A (11-20) slab of V2RhC in P6_3/mmc, no. 194 (4.2 Å film) was studied in DFT (PBEsol), where its density of states within about 0.2 eV of the Fermi level equals 0.952 states/eV per atom.